First-principles data

PBEsol predicts that the (100) facet of AmOCl (No. 129) (3.9 Å film) (remark: doubtful: the result may have an error that comes from the set-up or the analysis) has a maximum spin magnetic moment on a single atom of 5.186 μB.

TPSS predicts that a neutral Si-on-Ge antisite (next to 3 Si and 1 Sn) in SnSi2Ge3 (No. 186) (36-atom cell) has a calculated HOMO-LUMO energy gap ΔE_HL of 0.000 eV.